Computed values

Compound; Space group; System; Method; Calculated VBM–CBM gap [eV]
Sc6MnTeSe; P-62m; -; PBEsol; 0.00
Na2LaSbTe3S; Pm; -; r2SCANh; 1.79
Ti4CoAg; P4/mmm; -; PBEsol; 0.00
IrCoAl2; P4/mmm; (001) plane strained biaxially by +3%; LDA; 0.00